Crystal & Space group & Case & Method & Remark & Highest zone-center phonon frequency [cm-1] \\
\hline
Sc₃CoPd₂ & P4/mmm & - & HSE06 hybrid DFT & without LO-TO splitting & 249 \\
Mg2CdZnO4 & R-3m & at 15 GPa & DFT (PBEsol) & without LO-TO splitting & 657 \\
BiAlF₆ & R3̄ & - & PBEsol+D3 & doubtful: it relaxed to a cell whose proportions differ from the given one's by over 8%; without LO-TO splitting & 568 \\
IrAgIn₂ & Pmmm & - & PET-MAD-S 1.6 (machine-learned potential) & doubtful: it relaxed to a cell whose proportions differ from the given one's by over 8%; without LO-TO splitting & 175 \\
Ba₄SrAu₂S₇O & Cm & -1.5% isotropic strain within the (100) plane & DFT (PBEsol) & without LO-TO splitting & 463 \\
Ge₂GaSbSe₅ & R3m & - & r²SCAN+rVV10 & without LO-TO splitting & 241 \\
KTaAs₂ & I4̄2d & - & DFT (PBEsol) & without LO-TO splitting & 296 \\
CaBiS₂Cl & C2/m & - & HSE06 hybrid DFT & without LO-TO splitting & 315 \\
hexagonal WC & - & +0.8% axial strain in the [0001] direction & HSE06 hybrid DFT & without LO-TO splitting & 640 \\
SnPtO4 & Cmmm & - & DFT (PBEsol) & without LO-TO splitting & 769 \\
beta-MoB₂ & R3̄m & - & r2SCAN meta-GGA & without LO-TO splitting & 914 \\
Pb₄Se₂STe & Cm & -1% axial strain in the [001] direction & DFT (PBEsol) & without LO-TO splitting & 173 \\
YGaAl₂N₄ & Pmm2 & with the lattice vectors of ScGaAl₂N₄ & r2SCAN meta-GGA & without LO-TO splitting & 762 \\
LiPtIn₂ & Fm3̄m & - & GAM & without LO-TO splitting & 333 \\
Rb2LiAlF6 & P-3m1 & - & SevenNet-l3i5 (machine-learned potential) & without LO-TO splitting & 643 \\
Pt₅Li & P4/mmm & - & DFT (PBEsol) & without LO-TO splitting & 439 \\